Calculated properties

[r2SCAN] LaPtO3 in P21/m: states at the Fermi level = 0.23 per eV per atom
[r2SCAN] FeNi12Ga3 in #123: volume = 11.0 Å³ per atom
[r2SCAN] Nb2NiB3 in Fmmm: permittivity at 633 nm (ε1) = 7.7, permittivity at 633 nm (ε2) = 21
[r2SCAN] Mg2Co3Ga4 in Fmmm (remark: elastically unstable): density = 6.31 g/cm³
[r2SCAN+rVV10] La6AsSe2S3 in #12: states at the Fermi level per eV per atom of its element (La 5d) = 0.70, states at the Fermi level per eV per atom of its element (La 4f) = 0.16, states at the Fermi level per eV per atom of its element (As 4s) = 0.001, states at the Fermi level per eV per atom of its element (As 4p) = 0.11, states at the Fermi level per eV per atom of its element (Se 4p) = 0.063, states at the Fermi level per eV per atom of its element (S 3p) = 0.049
[r2SCAN] SrTaF7 in P21/m: calculated least direct gap = 6.38 eV, calculated band gap with spin-orbit coupling = 6.27 eV
[r2SCAN] Sc2Ta3C4 in C2/m: plasma frequency = 3.61 eV, rms Fermi velocity = 4.47 ×10⁵ m/s, resistivity times mean free path = 18.1 ×10⁻¹⁶ Ω m², lowest plasma frequency = 2.93 eV, highest plasma frequency = 4.10 eV, resistivity times mean free path along best axis = 14.6 ×10⁻¹⁶ Ω m²
[r2SCAN] Ca2Pd2Sn in #43: states at the Fermi level per eV per atom of its element (Ca 3d) = 0.15, states at the Fermi level per eV per atom of its element (Pd 4d) = 0.080, states at the Fermi level per eV per atom of its element (Sn 5s) = 0.021, states at the Fermi level per eV per atom of its element (Sn 5p) = 0.25
[r2SCAN] LaAu2GeSi in #107: nearest neighbours (Ge–Si) = 2.42 Å, nearest neighbours (Au–Si) = 2.53 Å, nearest neighbours (La–Ge) = 3.32 Å
[r2SCAN] Ca3Pt3Cu in #63: reflectance (450 nm) = 43 %, reflectance (550 nm) = 44 %, reflectance (633 nm) = 50 %, reflectance (650 nm) = 51 %
[r2SCAN+U] VOF2 in #1: calculated band gap = 1.26 eV
[r2SCAN] NdY3S6 in #11: electrons per atom (filled shells, Nd 5d) = 1.8, electrons per atom (filled shells, Y 4d) = 1.7, electrons per atom (filled shells, S 3p) = 4.8, band centre from the valence band top (filled shells, S 3p) = -2.14 eV